Crystal & Space group & System & Method & Remark & Surface formation energy [J/m2] \\
\hline
SnBiSe3 & P21/m & (010) surface, 4.0 Å film & DFT (LDA) & doubtful: it includes the strain energy of another functional's geometry & 0.4 \\